Simulation summary

S-for-Si substitution at the (101) twin interface in MnP-type NiSi, one solute atom per 1.01 nm²; PBEsol (remark: not checked against measurements); minimum segregation energy over all sites, relative to a substitutional site in bulk NiSi (negative if bound): -0.30 eV
W_4 cluster adsorbed on Al(111), lowest heaped or upright form; r²SCAN+rVV10; min. d(W–W), intracluster: 2.35 Å; d_min(Al_surf): 2.52 Å; cluster-projected net spin moment, Hirshfeld scheme: 0.0 μB; binding energy of the cluster to the surface, relative to the free cluster in the same frozen geometry (positive if bound): 9.12 eV
CH2 adsorbed on Al-terminated RuAl(100); optB88-vdW//rev-vdW-DF2 (remark: the same calculation in rev-vdW-DF2 missed its lab check); ΔE_form (ref. CH4(g) and H2(g)): 0.98 eV
the reaction Ti(cyclo[CCHCHCHCH])(N(CH3)2)3* → Ti(N(CH3)2)3* + cyclo[CCHCHCHCH]* on Si-terminated C49-TiSi2(021) (axes a < c < b); harmonic transition-state theory on RPBE//rev-vdW-DF2; lg(k_fwd/s⁻¹) at 200 °C: 3.1; lg(k_fwd/s⁻¹) at 300 °C: 4.9; lg(k_fwd/s⁻¹) at 400 °C: 6.2; lg(k_rev/s⁻¹) at 300 °C, site-normalised, unit coverages: 2.6
Si substituting for Al at the Σ5 (310)[001] symmetric tilt grain boundary in θ-CuAl2, one solute atom per 0.91 nm²; RPBE (remark: not checked against measurements); minimum segregation energy over all sites, relative to a substitutional site in bulk CuAl2 (negative if bound): -0.19 eV
B–O bond scission by HF(aq) in the B(OH)F-OSi(OH)3 cluster model of borosilicate glass, 3 further explicit waters, etchant at 1 mol/L, associative path; ωB97M-V/C-PCM//B3LYP-D4 (remark: this method missed its lab check; in ωB97M-V/SMD it lies below a neighboring minimum, so is no barrier from that side); ΔG of TS2 vs. separated reactants (H transfer, 25 °C): 10.3 kJ/mol
YNi2Si2 in I4/mmm, no. 139; r²SCAN + Boltzmann transport (remark: this method missed its lab check); a-axis phonon-limited resistivity at 673 K: 46.7 μΩ cm; electron-phonon resistivity at 673 K along [001]: 26.3 μΩ cm; orientationally averaged phonon-limited resistivity at 673 K: 37.1 μΩ cm
gas-phase reaction TiCp2Br2 → TiCp2Br + Br; a collision-limit estimate on CCSD(T)//PBE0-D3(BJ) (remark: not checked against measurements); log10 of the upper limit to the high-pressure-limit rate constant (s⁻¹) at 200 °C: -11.5; log10 of the upper limit to the high-pressure-limit rate constant (s⁻¹) at 300 °C: -6.5; log10 of the upper limit to the high-pressure-limit rate constant (s⁻¹) at 400 °C: -2.9
clean Mo(110) surface, C atom (bonded to O and Ru, and to 3 Mo of the surface; one of 3 alike) of intact adsorbed tricarbonyl(1,3-cyclohexadiene)ruthenium, coverage 0.89 per nm²; r²SCAN ΔSCF on r²SCAN+rVV10 geometries (remark: its lab check passed, but had no case like this); E_B(C 1s) (E_F = 0, calibrated to one experimental line): 284.73 eV
gaseous RuH(NHSi(OSiH3)3)(dmbd)(CO)2, dmbd: 2,3-dimethylbutadiene; ωB97X-D3(BJ); magnitude of the dipole moment: 5.32 D
decomposition step of surface-bound cyclic C(CHC)CCHCHCH to cyclic C(CHC)CCCHCH plus adsorbed H on Ru(0001); rev-vdW-DF2 (remark: this method missed its lab check); barrier height from the adsorbed reactant to the transition state: 0.65 eV
beta-Si3N4 in P63/m, Si on N's site next to a vacancy of N, charge -3, spin 1/2, on the N site with 3 Si at a mean 1.74 Å and the N site with 3 Si at a mean 1.74 Å, about C1 symmetry, nucleus: Si with 3 N at 1.74 to 1.79 Å and 1 Si at 2.20 Å, 4.74 Å from the atom with the most spin; r²SCAN on HSE06 geometries (remark: the isotropic part lacks core polarization); isotropic hyperfine interaction with the ²⁹Si nucleus: -118 MHz; ²⁹Si dipolar hyperfine coupling T (A∥ = a_iso + 2T): -5.03 MHz
a-InGaZnO (In:Ga:Zn = 1:1:4), Zn atom (bonded to 4 O; 3.86 Å from the defect) at an O vacancy holding two H (charge 0; as two H on metals; the missing O was bonded to 1 In and 3 Zn; nearest metals Zn at 1.9 Å, Zn at 2.1 Å, Zn at 2.3 Å, In at 2.6 Å and Zn at 3.1 Å); HSE06 on r²SCAN geometries (remark: such values missed their lab check; a learned potential made the glass); ⁶⁷Zn NQCC (C_Q): -24.9 MHz
a-InGaZnO4 with a surface OH coverage of 6.9 per nm², (dimethylamino)trimethylsilane adsorbed, 1.16 nm² cell, gas at 10 Pa; transition-state theory on r²SCAN+rVV10 (remark: not checked against measurements; one patch of a glass that a learned potential made; the slab has a lower form); log10(θ) at adsorption-desorption equilibrium for the intact molecule, 250 °C, reactions ignored: -6.0
ZrO2 in P42/nmc, Na on Zr's site; HSE06 (remark: a charge may not be stable; the host's gap may be too narrow); (-/3-) thermodynamic transition level above the valence band edge: 1.65 eV; (-/3-) thermodynamic transition level below the conduction band edge: 4.09 eV
Mo(PF3)4* → Mo(PF3)3* + PF3* on the Si-terminated (10-11) surface of hexagonal MoSi2; r²SCAN+rVV10//rev-vdW-DF2 (remark: this method puts whole depositions too far uphill); energy of reaction with all species adsorbed separately: -1.47 eV
HfBeSi in P63/mmc, no. 194, r2SCAN structure; LAK + Boltzmann transport with a constant mean free path (remark: the same calculation in r2SCAN missed its lab check); apparent carrier concentration from the magnitude of the mean Hall coefficient at 295 K: 1.38 ×10²² cm⁻³; Hall mobility at 295 K normalized to a 1 nm mean free path: 1.08 cm2/V·s
one W atom on a free-standing trigonal-prismatic (1H) WS2 monolayer missing two adjacent S atoms from its upper face; HSE06+rVV10 on r²SCAN+rVV10 geometries (remark: not checked against measurements; from below, a trap on the path costs more to leave; leaving the opening costs more); top-to-bottom penetration barrier (E_b) from the as-landed adsorbed state: 3.27 eV; out-of-plane diffusion barrier across the sheet from the bottom side, from the landing site: 1.51 eV
an isolated pair of neutral B and Mg atoms, lowest electronic state found, head-on collision, by centre-of-mass energy; scalar-relativistic CCSD(T) (remark: not checked against measurements); distance of closest approach at 1 eV: 1.815 Å; distance of closest approach at 3 eV: 1.575 Å; distance of closest approach at 10 eV: 1.265 Å; distance of closest approach at 30 eV: 0.920 Å; distance of closest approach at 100 eV: 0.626 Å; distance of closest approach at 300 eV: 0.4299 Å
Pt in Fm-3m, no. 225, (111) coherent twin boundary, under 2% tensile biaxial strain in the plane; r2SCAN (remark: not checked against measurements); fault energy per unit area: 201 mJ/m²
Ru at the coincidence interface of Rh(111) with Ti-terminated TiN(111), one solute atom per 1.00 nm², matched at 16:13 surface cells, rotated by 13.9°, TiN strained by -0.4% and -0.4%; r2SCAN (remark: not checked against measurements; an idealized interface, with no sites tried inside the TiN; the conductor would break within itself first); ΔE_seg (free surface) for a solute moving from a bulk Rh substitutional site onto the Rh fracture surface, negative if bound: -0.11 eV
AlH(CH3)2···Cl pre-reaction complex for gas-phase abstraction leading to Al(CH3)2 + HCl, doublet; ωB97X-D3(BJ); length of the Al–H bond that is cleaved in the reaction: 1.59 Å; MBO of the Al–H bond that breaks in the reaction: 0.94; Cl–H separation for the bond created by the reaction: 3.15 Å; Cl-H Mayer bond order (bond formed by the reaction): 0.00
(2×1) Si(100) with F on every dimer atom, one each, etch step (*Si)GeF3 + HF(g) → *SiH + GeF4(g) (HF breaking the last Ge-Si back bond; once the site has reacted with 2 F2; Ge in place of the reacting Si atom), 1.18 nm² cell; r²SCAN+rVV10 (remark: not checked against measurements); ΔE_ads before reaction (negative if bound): -0.43 eV; ΔE (separated reactants → separated products): 0.11 eV; reaction energy before product desorption, relative to the separated reactants: -0.41 eV; desorption energy of the volatile product: 0.53 eV
gas-phase reaction YCp2Br → YCp2 + Br; ωB97M-V//PBE0-D3(BJ) (remark: not checked against measurements); bond dissociation enthalpy, ΔH_298: 474.4 kJ/mol; Δ_rG (298 K, 1 bar): 429 kJ/mol; Δ_rG (500 K, 1 bar): 397 kJ/mol; Δ_rG (700 K, 1 bar): 365 kJ/mol